{"compound": "TiCu₄Te₄", "space_group": "I4̄2m", "system": "temperature: 300", "method": "Boltzmann equation in PET-MAD, on a structure that the potential relaxed and DFT didn't", "share of the lattice thermal conductivity that is tunnelling between modes at 300 K by the Boltzmann equation in a learned potential [%]": 2, "share of the heat-carrying phonons' scattering that is by four-phonon collisions at 300 K by the Boltzmann equation in a learned potential [%]": 12, "free path beyond which half of the heat is carried at 300 K by the Boltzmann equation in a learned potential [nm]": 129.6, "lattice thermal conductivity along a at 300 K by the Boltzmann equation in a learned potential [W/(m K)]": 4.72, "lattice thermal conductivity along b at 300 K by the Boltzmann equation in a learned potential [W/(m K)]": 4.72, "lattice thermal conductivity along c at 300 K by the Boltzmann equation in a learned potential [W/(m K)]": 4.33}
{"compound": "Cr₂K₂O₇", "space_group": "C2/m", "method": "r2SCAN meta-GGA", "formation energy [eV/atom]": -2.00, "measured": "Cr2K2O7 (P-1): formation enthalpy = -2033 kJ/mol (298 K)"}
{"compound": "BaPdF4", "space_group": "I4/mcm", "system": "temperature: 300", "method": "Boltzmann equation in PET-MAD, on a structure that the potential relaxed and DFT didn't", "share of the lattice thermal conductivity that is tunnelling between modes at 300 K by the Boltzmann equation in a learned potential [%]": 12, "share of the heat-carrying phonons' scattering that is by four-phonon collisions at 300 K by the Boltzmann equation in a learned potential [%]": 20, "free path beyond which half of the heat is carried at 300 K by the Boltzmann equation in a learned potential [nm]": 21.3}
{"compound": "Ga₄CuMo", "space_group": "I4/mmm", "method": "r2SCAN meta-GGA", "volume [Å³/atom]": 17.4}
{"compound": "wurtz-stannite CdLi₂GeO₄", "method": "DFT (PBE)", "mean electron effective mass [m_e]": 0.37}
{"compound": "Cs3SbSe4", "space_group": "P21/m", "method": "r2SCAN+rVV10", "volume [Å³/atom]": 41.1}
{"compound": "Sc3RhC4", "space_group": "Immm", "method": "r2SCAN+rVV10", "share of sunlight that a flat surface absorbs [%]": 55, "plasmonic quality −ε1/ε2 at 633 nm": 0.00, "reflectance at 633 nm [%]": 42, "contrast of the reflectance between polarisations at 633 nm [points]": 23}
{"compound": "Ga₄Zn₄Ca₇", "space_group": "Imm2", "method": "r2SCAN+rVV10", "formation energy [eV/atom]": -0.40}
{"compound": "Fe₂HgS₂", "space_group": "I4/mmm", "method": "DFT (PBEsol)", "net magnetic moment [μB/atom]": 0.00}
{"compound": "tetragonal RhTi", "method": "r2SCAN meta-GGA", "share of sunlight that a flat surface absorbs [%]": 41, "plasmonic quality −ε1/ε2 at 800 nm": 0.11, "reflectance at 800 nm [%]": 60, "transmittance of daylight through a film 10 nm thick [%]": 25}
{"compound": "ordered Mg₀.₅Cd₀.₅S", "space_group": "I4̄2d", "method": "HSE06+D3", "net magnetic moment [μB/atom]": 0.00}
{"compound": "SrAgBi2O6", "space_group": "Cmmm", "method": "r2SCAN meta-GGA", "density [g/cm³]": 7.51, "cohesive energy [eV/atom]": 3.95, "states at Fermi level [per eV per atom]": 0.27}
{"compound": "ThC", "space_group": "Fm3̄m", "method": "PET-OMat", "rise of pressure for each kelvin at fixed volume and 300 K by a learned potential [MPa/K]": 3.80}
{"compound": "Ni₂YP₂", "space_group": "I4/mmm", "method": "phonons alone in r2SCAN, at 300 K", "mean free path of electrons at 300 K in r2SCAN [nm]": 10.0}
{"compound": "NbSbHS₂", "space_group": "P6̄m2", "method": "r2SCAN, from the optical spectrum", "plasma energy of the free electrons [eV]": 5.97}
{"compound": "Th₂SiP₆O₂₁", "space_group": "P1̄", "system": "no spin", "method": "r2SCAN meta-GGA", "formation energy [eV/atom]": -2.79}